First-principles data

compound, space group, functional, formation energy per atom [eV atom⁻¹]
tetragonal Ca4GeS5, I4/mmm, HSE06, -1.87
monoclinic WSb2O6, Pc, r2SCAN+rVV10, -1.87